DFT results

crystal & symmetry & case & method & remark & result \\
\hline
Au8 Sn1 & I4/mmm & - & hybrid DFT (HSE06) & - & average DOS within approximately ±0.2 eV of the Fermi level 0.238 states/eV per atom \\
Pt1 Ru1 Ta2(001) & C2/m & 14.5-Å-thick slab & BEEF-vdW & - & work function 4.48 eV \\
In3AlP2Sb2 & Fmm2 & neutral Sb vacancy, 32-atom cell & DFT (PBEsol) & doubtful & net spin magnetisation per cell 0.421 μB; largest local magnetic moment (spin contribution) 0.065 μB \\
Ba2 Co1 La2 O12 Te2 & R-3 & - & DFT (PBEsol) & - & heat of formation -2.22 eV/atom \\
Mg6 S1 Se5 & P31m & - & DFT (PBEsol) & - & heat of formation -1.25 eV/atom \\
ordered In$_{0.75}$Ga$_{0.25}$Se$_{0.75}$S$_{0.25}$ & Pm & isolated sheet, 2L & rVV10 & - & m$_{h}$* (harmonic average over directions) 2.467 m0 \\
VPdAu & I4mm & (110) surface, 9.7 Å film & DFT (PBEsol) & - & mean nearest-neighbour distance 2.594 Å; vertical distance between the film's topmost and bottommost nuclei 7.990 Å; shortest nearest-neighbor distance 2.455 Å \\
N3 Y2 Zr2 & C2/m & - & DFT (LDA) & - & average DOS within approximately ±0.2 eV of the Fermi level 0.362 states/eV per atom \\
Ag2ZnSnS3Te & P1 & Cl substituting for Te, 1 in 5 & DFT (r2SCAN) & - & substitution energy -0.79 eV \\
Sr2BiF2 & I4/mmm & (101) surface, 7.8 Å film & r²SCAN+SOC & - & average DOS within approximately ±0.2 eV of the Fermi level 0.276 states/eV per atom \\
Bi1 C2 O3 & C2/m & neutral point defect V$_\text{C}$, periodic cell with 36 atoms & r²SCAN+rVV10 & - & calculated width of the largest electronic gap close to E$_{F}$ 2.111 eV; calculated gap between the highest occupied and lowest unoccupied levels 2.111 eV \\
La2Rh3Al & R-3m & neutral Rh-on-La antisite, 24-atom cell & hybrid DFT (HSE06) & - & average DOS within approximately ±0.4 eV of the Fermi level 0.353 states/eV per atom \\
Br4 Nb1 O1 Tl1 & C2 & isolated sheet, layer number N = 1 & DFT (r2SCAN) & - & m$_{h}$* (harmonic average over directions) 0.609 m0 \\
KBaCoH6 & F-43m & Rb substituting for K, 1 in 8 & hybrid DFT (HSE06) & - & calculated width of the largest electronic gap close to E$_{F}$ 4.279 eV; calculated gap between the highest occupied and lowest unoccupied levels 4.279 eV \\
Al1 Au3 Cu1 Ga3 Zr4 & R3m & - & DFT (LDA) & doubtful: it includes the strain energy of another functional's geometry & enthalpy of mixing ΔH$_{mix}$ from the P-43m end members Zr$_{4}$Au$_{4}$AlGa$_{3}$ and Zr$_{4}$Cu$_{4}$AlGa$_{3}$ 11.09 meV/atom \\
Se4 Zr5(001) & I4/m & 5.4-Å-thick slab & DFT (r2SCAN) & - & work function 3.36 eV \\
Co1 Fe1 Ni4(110) & Pmm2 & 6.0-Å-thick slab & DFT (PBEsol) & - & surface formation energy 2.39 J/m^2 \\
Fe3 Mn1 Ni1(11-20) & R3m & 6.1-Å-thick slab & DFT (r2SCAN) & doubtful: it includes the strain energy of another functional's geometry & surface formation energy 1.54 J/m^2 \\
Rh5 Sn1 & C2/m & - & vdW-DF-cx & - & average DOS within approximately ±0.2 eV of the Fermi level 1.373 states/eV per atom \\
Hf3 Ni1 Pd1 Si3 & Amm2 & neutral point defect Pd$_\text{Hf}$ (next to 6 Hf, 4 Pd and 5 Si), 48-site supercell, all Δμ = 0 relative to the elemental phases & DFT (PBEsol) & - & ΔE$_{f}$ 1.47 eV \\
Co1 Sb2 Y1(101) & P4/nmm & 7.8-Å-thick slab & DFT (PBEsol) & - & surface formation energy 0.96 J/m^2 \\
In3B2As4Sb & P1 & S substituting for As (site 2 of 4), 1 in 16 & DFT (r2SCAN) & - & a-axis length 3.967 Å; b-axis lattice constant 5.618 Å; unit-cell edge length c 10.76 Å; mean distance between the dopant and its 4 nearest neighbours 2.597 Å; relative variation of the volume per atom -0.190 % \\
Cs2RbGaF6 & Fm-3m & (110) surface, 6.5 Å film & r²SCAN+rVV10+SOC & doubtful: it includes the strain energy of another functional's geometry & surface formation energy 0.40 J/m^2 \\
ScHfGe4 & Amm2 & (010) surface, 3.8 Å film & hybrid DFT (HSE06) & - & calculated band-gap energy 0.00 eV \\